| Compound | Case | Theory | Remark | Result |
|---|---|---|---|---|
| reaction CH$_4$* → CH$_3$* + H* on Ir(111) precovered with 7.8 CH$_3$ per nm² | 1.03 nm² cell | rev-vdW-DF2 | this method missed its lab check on clean surfaces' barriers; the barrier may be too high, as the path starts above the reactants' lowest state | activation barrier from the adsorbed reactant 1.79 eV; reverse activation barrier from the separately adsorbed products 0.68 eV; energy of the transition state relative to the gas-phase reactant 1.67 eV; energy of the transition state less that on the clean surface, both relative to the gas 1.23 eV |
| the reaction CH2CHCHCH2* → CH2CHCCH2* + H* on Mo(110) | - | r2SCAN+rVV10//rev-vdW-DF2 | the same calculation in rev-vdW-DF2 missed its lab check | activation barrier from the adsorbed reactant 0.37 eV; energy of the transition state relative to the gas-phase reactant -2.90 eV |
| SiCl$_3$I* dissociation into SiCl$_3$* and I* on Si-terminated C54 TiSi$_2$(111) with 8.8 Si adatoms per nm² | 1.36 nm² cell | rev-vdW-DF2 | this method missed its lab check on clean surfaces' barriers | activation barrier from the adsorbed reactant 0.40 eV; reverse activation barrier from the separately adsorbed products 1.22 eV; energy of the transition state relative to the gas-phase reactant -0.09 eV |
| the reaction cyclo[CH2CH2CH2CH2CH2CH2CH2CH]* → cyclo[CH2CH2CH2CH2CH2CH2CHCH]* + H* on Rh(111) | - | RPBE//rev-vdW-DF2 | the top lies below the separated reactants or products | activation barrier from the adsorbed reactant -0.02 eV |
| the reaction NiCp2* → Ni(cyclo[CCHCHCHCH])(Cp)* + H* on Ni/Si-terminated NiSi(111) precovered with 2.6 Si per nm² | 1.54 nm² cell | r2SCAN+rVV10//rev-vdW-DF2 | the same calculation in rev-vdW-DF2 missed its lab check on clean surfaces' barriers | activation barrier from the adsorbed reactant 1.13 eV; energy of the transition state relative to the gas-phase reactant -0.36 eV; energy of the transition state less that on the clean surface, both relative to the gas 0.49 eV |
| surface reaction SiH$_2$Cl_ads → SiH$_2$_ads + Cl_ads on single-crystal W(110) | - | RPBE//rev-vdW-DF2 | - | activation barrier from the adsorbed reactant 0.50 eV |
| decomposition of adsorbed Al(CH$_3$CH(CH$_2$)CH$_3$)Cl to adsorbed AlCl and CH$_3$CH(CH$_2$)CH$_3$ on the Al/Ni termination of NiAl(110) | - | r2SCAN+rVV10//rev-vdW-DF2 | the same calculation in rev-vdW-DF2 missed its lab check | activation barrier from the adsorbed reactant 0.65 eV |
| reaction Mo((CH3)3CN)2(N(CH3)2)(NH)* → Mo((CH3)3CN)2(HN(CH3)2)N* on Mo/N-terminated β-Mo2N(001) | - | RPBE//rev-vdW-DF2 | the program warned about an electronic state; a much lower path may exist | activation barrier from the adsorbed reactant 1.68 eV |
| the reaction SiH2F* → SiHF* + H* on Si-terminated PtSi(011) (axes b < a < c) | - | rev-vdW-DF2 | this method missed its lab check | activation barrier from the adsorbed reactant 0.42 eV |
| surface reaction SiH$_2$Cl_ads → SiH$_2$_ads + Cl_ads on single-crystal Ru(0001) | - | RPBE//rev-vdW-DF2 | - | activation barrier from the adsorbed reactant 0.50 eV |
| the reaction B2* → 2 B* on Al-terminated Al3Ta(110) | - | RPBE//rev-vdW-DF2 | - | activation barrier from the adsorbed reactant 2.20 eV |
| the reaction CH2N* → CH2* + N* on Si-terminated hexagonal MoSi2(10-11) | - | rev-vdW-DF2 | this method missed its lab check | activation barrier from the adsorbed reactant 0.98 eV |
| Hf(NH)Br(a) → Hf(NH)(a) + Br(a) on HfN(100)-Hf/N | - | optB88-vdW//rev-vdW-DF2 | the same calculation in rev-vdW-DF2 missed its lab check; the program warned about an electronic state | activation barrier from the adsorbed reactant 0.81 eV |
| SiCH3(ads) → CH3(ads) + Si(ads) on Si-terminated NiSi2(111) | - | RPBE//rev-vdW-DF2 | - | activation barrier from the adsorbed reactant 1.10 eV |
| dissociation of adsorbed N$_2$ into 2 N adatoms on the Si-terminated NbSi$_2$(10$\bar{1}$2) surface | - | rev-vdW-DF2 | this method missed its lab check | activation barrier from the adsorbed reactant 0.60 eV; energy of the transition state relative to the gas-phase reactant 0.15 eV |
| CHNH$_2$* -> CNH$_2$* + H* on IrSi(011) with Si termination, in the b < a < c setting | - | rev-vdW-DF2 | this method missed its lab check | activation barrier from the adsorbed reactant 1.19 eV |
| SiHN(C(CH$_3$)(NCH(CH$_3$)$_2$))(CH(CH$_3$)$_2$)* → SiN(C(CH$_3$)(NCH(CH$_3$)$_2$))(CH(CH$_3$)$_2$)* + H* on the Co/Si-terminated CoSi$_2$(110) surface | - | rev-vdW-DF2 | this method missed its lab check; the saddle has no imaginary mode on a rigid slab; the surface itself rearranges | activation barrier from the adsorbed reactant 0.63 eV |
| AlH$_2$(N(CH$_3$)$_2$)(a) → AlH(N(CH$_3$)$_2$)(a) + H(a) on Al$_3$Sc (111) with Al/Sc termination | - | optB88-vdW//rev-vdW-DF2 | the same calculation in rev-vdW-DF2 missed its lab check | activation barrier from the adsorbed reactant 0.38 eV; energy of the transition state relative to the gas-phase reactant -1.68 eV |
| reaction Si(CH3)(N(C(CH3)(NCH(CH3)2))(CH(CH3)2))* → iPr-amd* + SiCH3* on Cu(111) | iPr-amd: N,N'-diisopropylacetamidinate | optB88-vdW//rev-vdW-DF2 | the same calculation in rev-vdW-DF2 missed its lab check | activation barrier from the adsorbed reactant 0.54 eV |
| the reaction cyclo[CH2CH2CH2CH2CHCH]* → cyclo[CH2CH2CH2CHCHCH]* + H* on Si-terminated Mo3Si(110) | - | optB88-vdW//rev-vdW-DF2 | the same calculation in rev-vdW-DF2 missed its lab check | activation barrier from the adsorbed reactant 0.60 eV; energy of the transition state relative to the gas-phase reactant -0.11 eV |
| NO* + * → N* + O* on Al-terminated Al$_3$Ti(110), with * a surface site | - | r2SCAN+rVV10//rev-vdW-DF2 | the same calculation in rev-vdW-DF2 missed its lab check | activation barrier from the adsorbed reactant 0.12 eV |